Calculated properties

We ran PBEsol on Ta2NbMo3 (R-3m) (remark: without LO-TO splitting) and found that its maximum zone-center phonon frequency (no LO-TO splitting) is 377 cm^-1.
We ran SevenNet-0 (machine-learned potential) on Sr2ZrNbO6 (I4/m) (remark: without LO-TO splitting) and found that its maximum zone-center phonon frequency (no LO-TO splitting) is 682 cm^-1.
We ran PBEsol on ZrCr3Al2C2 (P3m1) (remark: without LO-TO splitting) and found that its maximum zone-center phonon frequency (no LO-TO splitting) is 676 cm^-1.
We ran MACE-MPA-0 (machine-learned potential) on TiBi2Sb (Cmc21) (remark: without LO-TO splitting) and found that its maximum zone-center phonon frequency (no LO-TO splitting) is 185 cm^-1.
We ran N12 on Zr3TiO (Pm-3m) (remark: without LO-TO splitting) and found that its maximum zone-center phonon frequency (no LO-TO splitting) is 527 cm^-1.
When Ti6Al2O (P-3m1) is calculated with vdW-DF-cx (remark: without LO-TO splitting), the maximum zone-center phonon frequency (no LO-TO splitting) is 490 cm^-1.
We ran SevenNet-l3i5 (machine-learned potential) on MnCo2PdNi4 (P-4m2) (remark: without LO-TO splitting) and found that its maximum zone-center phonon frequency (no LO-TO splitting) is 269 cm^-1.
We ran PET-OMat-S (machine-learned potential) on Zr4SiN5 (R-3m) (remark: without LO-TO splitting) and found that its maximum zone-center phonon frequency (no LO-TO splitting) is 586 cm^-1.
When ScIn2Ga2N5 (Immm) is calculated with SevenNet-0 (machine-learned potential) (remark: without LO-TO splitting), the maximum zone-center phonon frequency (no LO-TO splitting) is 522 cm^-1.
We ran MACE-MPA-0 (machine-learned potential) on BaScRhO6 (P312) (remark: without LO-TO splitting) and found that its maximum zone-center phonon frequency (no LO-TO splitting) is 597 cm^-1.
We ran HSE06 on TaPd (Pm-3m) (remark: without LO-TO splitting) and found that its maximum zone-center phonon frequency (no LO-TO splitting) is 88 cm^-1.
When FeCo4Ni8 (C2/m) is calculated with SevenNet-l3i5 (machine-learned potential) (remark: without LO-TO splitting), the maximum zone-center phonon frequency (no LO-TO splitting) is 304 cm^-1.
We ran PET-OMat-S (machine-learned potential) on TlPbIBr2 (Cmc2_1) (remark: without LO-TO splitting) and found that its maximum zone-center phonon frequency (no LO-TO splitting) is 125 cm^-1.
We ran r²SCAN+D3(BJ) on C6H16ClIN2Zn (C2/c) (remark: without LO-TO splitting) and found that its maximum zone-center phonon frequency (no LO-TO splitting) is 3152 cm^-1.
We ran MACE-MPA-0 (machine-learned potential) on Nb5Ir4Pd (P4/mmm) (remark: without LO-TO splitting) and found that its maximum zone-center phonon frequency (no LO-TO splitting) is 211 cm^-1.
When VNi6Ge6 (P6/mmm) is calculated with r²SCAN (remark: without LO-TO splitting), the maximum zone-center phonon frequency (no LO-TO splitting) is 362 cm^-1.